Crystal & Symmetry & Method & Volume per atom [Å^3/atom] \\
\hline
HfV3N4 & P4/mmm & PBE & 9.7 \\